Within r²SCAN, nickel-site lead (Pb_Ni) in B20 NiSi (P2_13) (doped with 25% lead) is found to have a near-Fermi-level density of states (DOS, window half-width ≈ 0.4 eV) of 0.484 states/eV per atom.
Ti2RuNiGe2 (Pmn21) was studied in r2SCAN+SOC, where its near-Fermi-level density of states (DOS, window half-width ≈ 0.4 eV) equals 0.631 states/eV per atom.
Within PBEsol, manganese-site magnesium (Mg_Mn) in L21 MnCo2Al (on 1 of 8 sublattice sites) is found to have a near-Fermi-level density of states (DOS, window half-width ≈ 0.4 eV) of 0.747 states/eV per atom, a spin polarization near EF of 62.48 %, a total spin moment ms of the cell of 27.12 μB and a largest single-site spin moment (m_max) of 2.674 μB.
A neutral aluminum interstitial (Al_i) in intermetallic BaZnAl3 (I4mm) (simulation box of 45 atoms) was studied in PBEsol, where its near-Fermi-level density of states (DOS, window half-width ≈ 0.4 eV) equals 0.324 states/eV per atom.
Within r2SCAN+D3(BJ), nitrogen-site sulfur (S_N) (site 5 of 6) in HfZr4NbN6 (hafnium zirconium niobium nitride) (P3m1) (on 1 of 18 sublattice sites) is found to have a near-Fermi-level density of states (DOS, window half-width ≈ 0.4 eV) of 0.337 states/eV per atom.
Within N12, CaAu6Ge2 (calcium gold germanide) (P4/mmm) is found to have a near-Fermi-level density of states (DOS, window half-width ≈ 0.4 eV) of 0.316 states/eV per atom.
intermetallic MnPd9Ga2 (P4/mmm) was studied in r2SCAN+rVV10 (remark: not the ground state), where its near-Fermi-level density of states (DOS, window half-width ≈ 0.4 eV) equals 0.736 states/eV per atom, its spin polarization near EF equals -1.03 % and its largest single-site spin moment (m_max) equals 4.187 μB.
Cr substituting for Mn in MnCoO4 (Imma) (1 in 4) was studied in PBEsol, where its near-Fermi-level density of states (DOS, window half-width ≈ 0.4 eV) equals 0.724 states/eV per atom, its spin polarization near EF equals -9.98 %, its total spin moment ms of the cell equals 12.27 μB and its largest single-site spin moment (m_max) equals 2.480 μB.
Within PBEsol+U, the neutral oxygen interstitial (O_i) in intermetallic ZrMoAl6 (P4/mmm) (simulation box of 32 atoms) is found to have a near-Fermi-level density of states (DOS, window half-width ≈ 0.4 eV) of 0.268 states/eV per atom.
Within r2SCAN+SOC, the neutral carbon interstitial (C_i) in AuAgSb (gold silver antimonide) (F-43m) (simulation box of 24 atoms) is found to have a near-Fermi-level density of states (DOS, window half-width ≈ 0.4 eV) of 0.349 states/eV per atom.
Within LDA, HfZr2Ti5N8 (hafnium zirconium titanium nitride) (R3m) is found to have a near-Fermi-level density of states (DOS, window half-width ≈ 0.4 eV) of 0.396 states/eV per atom.
Within HISS, a neutral La-on-Cu antisite (4-fold site) in La2AgCu3Al4 (P-4m2) (30-atom cell) is found to have a near-Fermi-level density of states (DOS, window half-width ≈ 0.4 eV) of 0.393 states/eV per atom.
A neutral vacancy on the rhodium sublattice (V_Rh) in intermetallic Nb6MnRh (Pm-3) (simulation box of 32 atoms) was studied in r²SCAN, where its near-Fermi-level density of states (DOS, window half-width ≈ 0.4 eV) equals 0.978 states/eV per atom.
A neutral vacancy on the strontium sublattice (V_Sr) in Sr2Ag4SbAs3 (P-4m2) (simulation box of 30 atoms) was studied in r2SCAN+SOC, where its near-Fermi-level density of states (DOS, window half-width ≈ 0.4 eV) equals 0.316 states/eV per atom.
As substituting for Ge in BaMnGa2Ge (P2/m) (1 in 6) was studied in r2SCAN+rVV10, where its near-Fermi-level density of states (DOS, window half-width ≈ 0.4 eV) equals 0.404 states/eV per atom.
Within HSE06, intermetallic YbHg (Pm-3m) is found to have a near-Fermi-level density of states (DOS, window half-width ≈ 0.4 eV) of 0.468 states/eV per atom.
As substituting for Al (next to 6 Al and 8 Ru) in Ru2Al3 (I4/mmm) (6.67% As) was studied in HSE06, where its near-Fermi-level density of states (DOS, window half-width ≈ 0.4 eV) equals 0.171 states/eV per atom.
Within LDA, Ti substituting for Ni in V3Ni (Pm-3n) (1 in 8) is found to have a near-Fermi-level density of states (DOS, window half-width ≈ 0.4 eV) of 1.272 states/eV per atom.
Within r²SCAN, palladium-site platinum (Pt_Pd) in intermetallic Y3PdAg2 (P4/mmm) (on 1 of 4 sublattice sites) is found to have a near-Fermi-level density of states (DOS, window half-width ≈ 0.4 eV) of 0.684 states/eV per atom.
Within LDA, Cl substituting for S in RhBiS2 (R-3m) (1 in 14) is found to have a near-Fermi-level density of states (DOS, window half-width ≈ 0.4 eV) of 0.243 states/eV per atom.
W3Ge (tungsten germanide) (Pm-3n) was studied in HSE12s, where its near-Fermi-level density of states (DOS, window half-width ≈ 0.4 eV) equals 0.383 states/eV per atom.
beta-Ti3Au (Pm-3n) was studied in r²SCAN, where its near-Fermi-level density of states (DOS, window half-width ≈ 0.4 eV) equals 0.996 states/eV per atom.
Within r2SCAN-L, MnCo2PdNi4 (P-4m2) is found to have a near-Fermi-level density of states (DOS, window half-width ≈ 0.4 eV) of 1.114 states/eV per atom, a spin polarization near EF of -45.34 % and a largest single-site spin moment (m_max) of 3.281 μB.
CaNbBi2O8 (calcium niobium bismuth oxide) (Cmmm) was studied in HSE12, where its near-Fermi-level density of states (DOS, window half-width ≈ 0.4 eV) equals 0.119 states/eV per atom.
A neutral Sc-on-Ba antisite (site 2 of 2) in Ba3ScFe2O9 (P-3m1) (30-atom cell) was studied in PBEsol+U, where its near-Fermi-level density of states (DOS, window half-width ≈ 0.4 eV) equals 0.393 states/eV per atom, its spin polarization near EF equals 30.13 %, its total spin moment ms of the cell equals 15.33 μB and its largest single-site spin moment (m_max) equals 4.231 μB.
Bi substituting for Ta in HfZrTaSe6 (P3m1) (1 in 4) was studied in HSE06+D3(BJ), where its near-Fermi-level density of states (DOS, window half-width ≈ 0.4 eV) equals 0.163 states/eV per atom.
Within HISS, a neutral vacancy on the ruthenium sublattice (V_Ru) in SrRuSi3 (strontium ruthenium silicide) (I4mm) (simulation box of 25 atoms) is found to have a near-Fermi-level density of states (DOS, window half-width ≈ 0.4 eV) of 0.300 states/eV per atom.
Within HSE12, the neutral hydrogen interstitial (H_i) in TiNb3C2N2 (R3m) (simulation box of 32 atoms) is found to have a near-Fermi-level density of states (DOS, window half-width ≈ 0.4 eV) of 0.211 states/eV per atom.
intermetallic Ca2NiZn7 (C222) was studied in LDA (remark: doubtful), where its near-Fermi-level density of states (DOS, window half-width ≈ 0.4 eV) equals 0.457 states/eV per atom.
Within HISS, a neutral vacancy on the hafnium sublattice (V_Hf) (site 3 of 3) in Hf3ZrSb2As2 (P3m1) (simulation box of 32 atoms) is found to have a near-Fermi-level density of states (DOS, window half-width ≈ 0.4 eV) of 0.331 states/eV per atom.
Within r²SCAN, a neutral Nb vacancy in HfNbAu (P4/nmm) (24-atom cell) is found to have a near-Fermi-level density of states (DOS, window half-width ≈ 0.4 eV) of 0.706 states/eV per atom.
Within HSEsol, ZrIrP (zirconium iridium phosphide) (P31m) is found to have a near-Fermi-level density of states (DOS, window half-width ≈ 0.4 eV) of 0.431 states/eV per atom.